First-principles data

Compound & Symmetry & Theory & Bulk modulus [GPa] \\
\hline
Sr$_{2}$NbZrO$_{6}$ & No. 123 & DFT (PBE) & 162 \\
Na$_{8}$SeS$_{3}$ & No. 221 & PET-OMat-S (machine-learned potential) & 23 \\